DFT results

We ran HSE06-D3//r2SCAN+rVV10 on (3-dimethylaminopropyl)dimethylindium adsorbed on hydroxylated wurtzite ZnO(10-10), with 3.0 terminal OH, 3.0 bridging OH and 3.0 H2O per nm² (associative (non-dissociative) adsorption at 0.75 nm⁻²) (remark: not checked against measurements) and found that its energy of adsorption, negative when adsorption is favorable is -0.85 eV.
We ran rev-vdW-DF2 on CHCHO adsorbed on Ru(10-11) (remark: this method missed its lab check) and found that its ΔE_f (vs. CH4(g), H2O(g), H2(g)) is 1.41 eV.
We ran PBEsol on rescaled r2SCAN geometries on the bound F–vacancy pair, with the vacancy on the Al site, in AlOs (space group Pm-3m, No. 221) (F–Al coordination number 2, V_Al rearranged to V_Os + Os_Al, vacancy E_f included, references: HF (giving off H2) for F, the pure element for Al) (remark: not checked against measurements) and found that its energy of solution ΔE_sol (ZPE not included) is 3.94 eV and its E_sol incl. r2SCAN ZPE is 3.86 eV.
When a single Mo adatom on Cu(100) with 0.25 ML Ag substituted into the top layer is calculated with r2SCAN+rVV10 (remark: the added element's arrangement is assumed), the nearest-neighbor Cu distance at the saddle point of the minimum-barrier hop is 2.45 Å, the vertical distance above the clean surface's outermost atom at the saddle of the minimum-barrier hop is 1.84 Å, the Bader charge at the transition state of the lowest-barrier hop is 0.35 e and the magnitude of the adatom's Hirshfeld magnetic moment (spin only) at the easiest hop's transition state is 4.51 μ_B.
We ran PBEsol + Landauer transport on the fcc Cu(111) / L12 Al3Sc(111) junction (stacking from bottom to top, 16:3 coincidence cell, strain ≤ 0.5%, close-packed rows rotated by 30° from one crystal to the next) (remark: the same calculation in r2SCAN missed its lab check on sharp joins of pure metals; an idealized interface) and found that its RA product is 1.60 fΩ m², its average electron reflection coefficient, incident from the bottom Cu is 69.8 %, its ⟨R⟩ from the top Al3Sc side is 37.8 % and its areal Landauer conductance is 0.3355 ×10¹⁵ S/m².
When the dissociation of adsorbed Si2Cl6 into adsorbed SiCl2SiCl3 and adsorbed Cl on the Si-terminated (021) surface of C49-TiSi2 (indexed with a < c < b) is calculated with RPBE//rev-vdW-DF2, the E_TS relative to the gas-phase reactant is 1.29 eV.
We ran ωB97M-V//ωB97X-D3(BJ) on gaseous WHCl2 (name: dichlorohydridotungsten) (remark: not checked against measurements) and found that its IE_v is 8.46 eV, its adiabatic IP is 8.17 eV, its vertical electron affinity is 1.40 eV, its adiabatic electron affinity is 1.79 eV and its VDE (anion) is 2.24 eV.
We ran r2SCAN+rVV10 on layered hexagonal Al0.67Sc0.33N doped with 16.7 cat% B, held flat (epitaxially strained to the (0001) plane of the wurtzite phase at 0% biaxial strain, single Al24Sc16B8N48 SQS) and found that its mean net Bader charge of Al is 2.50 e, its mean net Bader charge of Sc is 1.88 e, its mean net Bader charge of B is 2.25 e and its mean net Bader charge of N is -2.25 e.
When interstitial Mo in C (space group Fd-3m) (neutral) is calculated with HSE06 hybrid DFT (remark: from a small supercell, whose images affect the defect strongly), the minimum molybdenum–carbon separation r_min is 1.73 Å, the radial force constant of the shortest Mo–C pair is 46.2 eV/Å², the d(Mo–C) for the 2nd–4th nearest C atoms is 1.82 Å, the radial force constant k_r between Mo and each of the 2nd to 4th closest neighbouring C atoms is 36.3 eV/Å², the Mo–C distance (5th nearest C atom) is 1.97 Å and the bond-stretching force constant k between Mo and its 5th closest C atom is 20.8 eV/Å².
When polar orthorhombic (Pca21) ZrO2 with Ti on 12.5% of the cation sites ((001) film at -2% biaxial strain, one quasi-random Zr28Ti4O64 cell, single domain, axis 1 the long one and 3 along the polarization as counted from fluorite) is calculated with GGA-PBEsol (remark: not checked against measurements), the piezoelectric charge constant d33,f of a clamped film, perpendicular to the film plane is -2.54 pm/V.
When a free-standing (101) film of 6 cation layers cut from tetragonal (P42/nmc) Hf0.5Zr0.5O2 (indexed on a 3.6 × 3.6 × 5.2 Å cell, Hf and Zr in alternate planes, bare) is calculated with one-shot HSE06 on r2SCAN+rVV10 orbitals and geometries (remark: this method missed its lab check; the k-mesh can miss a band edge), the mean bulk-based ionization potential (IP) of the top and bottom surfaces is 8.32 eV.
When the surface reaction CH2CH(ads) + O(ads) → C2H2(ads) + OH(ads) on Mo(321) is calculated with harmonic transition-state theory on rev-vdW-DF2 (remark: this method missed its lab check on barriers), the lg(k_f/s⁻¹) at 200 °C, site-normalised, unit coverages is 1.1, the lg(k_f/s⁻¹) at 300 °C, site-normalised, unit coverages is 3.2, the lg(k_f/s⁻¹) at 400 °C, site-normalised, unit coverages is 4.8 and the 300 °C reverse rate constant per site at unit coverages, log10(k/s⁻¹) is 1.8.
When a parallel bilayer of ZrSe2 with its upper layer shifted 5/12 of the cell's long diagonal from AbC CaB stacking (sites lettered from the bottom, anions in capitals, AbC AbC is at 1/3) is calculated with r2SCAN+rVV10 (remark: not checked against measurements), the ΔE_stack vs. AbC AbC is 13.22 meV per unit cell and the spacing of the atomic planes bounding the van der Waals gap is 3.154 Å.
We ran r2SCAN meta-GGA on an O atom (bonded to 4 Zn; 3.91 Å from the defect) at interstitial H (charge +1; as a hydroxyl; nearest metals Zn at 2.4 Å, In at 2.6 Å, Ga at 2.6 Å, In at 2.8 Å and In at 2.9 Å) in a-InGaZnO4 cooled at a rate of 270 × 10¹² K/s (remark: such values missed their lab check; a learned potential made the glass) and found that its ¹⁷O QCC (C_Q) is 2.44 MHz and its asymmetry parameter η of the electric field gradient tensor is 0.68.
When the reaction NO* → N* + O* on Mo/Si-terminated tetragonal MoSi2(110) is calculated with rev-vdW-DF2 (remark: not checked against measurements), the surface reaction energy ΔE, each adsorbate in its own cell is -2.56 eV.
When silver impurity at the CSL Σ5 (310)[001] symmetric tilt boundary in fcc rhodium (solute coverage of one atom per 0.91 nm²) is calculated with RPBE (remark: the same calculation in r2SCAN missed its lab check), the impurity segregation energy from substitutional solution in bulk rhodium, energetically most favourable site (negative if bound) is -0.71 eV.
When a Fe dopant on a Hf site (Fe_Hf) in monoclinic hafnium oxide (charge +2, spin 3, about C1 symmetry, nucleus: O with 3 Hf at 2.14 to 2.21 Å, 2.91 Å from the atom with the most spin) is calculated with r2SCAN on HSE06 geometries (remark: a lower, rearranged state exists; in a test radical the isotropic part was over 25% off the all-electron value), the ¹⁷O A_iso is -14.6 MHz and the ¹⁷O anisotropic hfi parameter (A∥ − a)/2 is -18.1 MHz.
When the gas-phase silylation Ir(MeCp)(chd) + SiH4 → Ir(SiH3)(chd) + MeCpH (MeCpH: 1-methylcyclopentadiene, chd: 1,3-cyclohexadiene) is calculated with PBE0-D3(BJ)//ωB97X-D3(BJ) (remark: not checked against measurements), the molar reaction enthalpy Δ_rH at T = 298 K is 200.2 kJ mol⁻¹.
When the gas-phase ion-pair dissociation e⁻ + SbF4 → SbF3⁺ + F⁻ + e⁻ is calculated with CCSD(T)//ωB97X-D3(BJ) (remark: not checked against measurements), the minimum energy thermochemically required for the reaction at 0 K is 10.29 eV.
We ran PBEsol ΔSCF on r2SCAN+rVV10 geometries on an O atom (in a molecule with no bond to the surface; bonded to H and C; donating an H bond to O) of intact adsorbed CF3COOH on amorphous SiO2 bearing 4.1 silicon-bound CH3 groups per square nanometer (coverage = 0.69/nm2) (remark: not checked against measurements; one small patch, and a learned potential made the glass) and found that its O 1s core-level shift with respect to the O atom bound to H and C in gaseous CF3COOH is -2.19 eV.
When the reaction HfCpCl3 → Hf(C5H5)Cl2* + Cl* (HfCpCl3 = trichloro(cyclopentadienyl)hafnium) on hydroxylated monoclinic ZrO2 (-111) surface with a bridging OH density of 4.5 nm⁻² (at a gas pressure of 10 Pa, in a 1.33 nm² simulation cell) is calculated with transition-state theory on optB88-vdW//r2SCAN+rVV10 (remark: r2SCAN+rVV10 missed its lab check on sticking probabilities; includes a rearrangement of the surface), the Arrhenius activation energy for reaction from the adsorbed state (250 °C) is 0.76 eV, the log10 k_fwd (k_fwd in s⁻¹, adsorbed reactant) at 250 °C is 5.0 and the log10 of the forward rate per site in s⁻¹ at 250 °C, ignoring the reverse reaction is 4.0.
We ran GGA-PBEsol on Hf-substituted perovskite SrTiO3 (1 Hf on Ti sites per 4 formula units) ((001) film biaxially strained by +2%, space group P1, axes a_pc ≤ b_pc, single-domain state at 0 K, mechanically clamped) (remark: the same calculation in r2SCAN+rVV10 missed its lab check; for one orientation of the dopants; the cell is polar, so this may be a frozen ferroelectric's response; omits the quantum motion that keeps real SrTiO3 non-polar) and found that its lowest principal value of the static dielectric constant κ is 51.0, its principal static dielectric constant ε_2 (ε_1 ≤ ε_2 ≤ ε_3) is 65.1 and its largest eigenvalue of the static dielectric tensor is 78.2.
We ran r2SCAN meta-GGA on an O atom (bonded to 4 Zn; 3.40 Å from the defect) at interstitial H (charge -1; as H on metal; nearest metals Zn at 1.7 Å, In at 1.8 Å, In at 2.7 Å, Zn at 3.3 Å and In at 3.4 Å) in amorphous oxide with a metal composition of In:Ga:Zn = 1:3:6 (remark: not checked against measurements; a learned potential made the glass; usually not the lowest form at this charge; without the cell's charged background, about 0.2 eV higher per unit of positive charge; with the core hole its sign may differ) and found that its ΔE_B(O 1s, initial state) with respect to the pristine-film O average is 0.30 eV and its ΔE_B(O 1s, initial state) with respect to the same site in the defect-free cell is 0.26 eV.
We ran HSE06 hybrid DFT on an O vacancy near the interface of HfO2/SiO2 on Si(001) (4.5 Å into the amorphous HfO2 from interface 2, the first interface of SiO2 with HfO2, at a site bonded to 3 Hf) (remark: one site in one model; one charge is only metastable; the glass itself may hold the carrier; not converged with the cell's size; a lower structure may be missing; this method missed its lab check; includes rebonding) and found that its configuration coordinate displacement ΔQ for the +2/0 transition is 18.2 amu^½ Å.